DFT results

crystal & system & functional & Bader charge on the adsorbate (net, positive for electron loss) [e] & work function change upon adsorption [eV] & adsorbate spin magnetic moment from Hirshfeld partitioning (absolute value) [μ_B] \\
\hline
NiCp2 adsorbed on Ru(0001), with a full layer of H in fcc hollows & adsorbed as the whole molecule, 0.99 per square nanometre & r2SCAN+rVV10 & 0.21 & -1.18 & 1.67 \\